DFT results

orthorhombic PdSe2 by rVV10 → electronic DOS in a window of about ±0.4 eV centered on the Fermi energy 0.592 states/eV per atom, Voigt–Reuss–Hill shear modulus 16.05 GPa, VRH Young's modulus 45.20 GPa, VRH Poisson's ratio 0.408, longitudinal sound velocity v_l (polycrystalline) 3.873 km/s, transverse elastic wave velocity in the polycrystal 1.525 km/s
HfZrSiGe (Pm, monoclinic), +1% biaxial strain in the (001) plane by GGA-PBEsol → calculated VBM–CBM gap 0.0 eV
BiRuO3 (R3c, rhombohedral), +3% biaxial strain in the (0001) plane by MACE-MPA-0 (machine-learned potential) → average volume per atom 13 Å^3/atom
V2GaO4 (Fd-3m), -1% biaxial strain in the (110) plane by PET-MAD-S 1.6 (machine-learned potential) → strain energy E_s 1.712 meV atom⁻¹, average in-plane normal stress (+ tensile, − compressive) -2.689 GPa
CaFe2P2 (I4/mmm) by GGA-PBEsol → c-axis resistivity–mean free path product 12.73 10⁻¹⁶ Ω m²
CdHgSe2 (P3m1, trigonal), -0.75% uniaxial strain along [1-100] by Stillinger-Weber (force field) → average volume per atom 28 Å^3/atom
Cs2PdI6 (I4/mmm), +1% biaxial strain in the (001) plane by r2SCAN meta-GGA → effective mass of electrons 0.15 m_0
Ru2B3C (Pmn21, orthorhombic) by r2SCAN+rVV10 (remark: doubtful: it includes the strain energy of another functional's geometry) → formation energy 0.0 eV/atom